HSE06 on r²SCAN geometries run on InGaZnO₄ (amorphous, quench rate = 270 K/ps), O atom (bonded to 1 Ga and 3 Zn; to 1 Ga and 2 Zn without the defect; 3.05 Å from the defect) at interstitial H (charge +1; as a hydroxyl; nearest metals Zn at 2.3 Å, Zn at 2.4 Å, Ga at 2.5 Å, Ga at 2.8 Å and In at 3.2 Å) (remark: such values missed their lab check; a learned potential made the glass) finished: NQCC C_Q for ¹⁷O = -3.22 MHz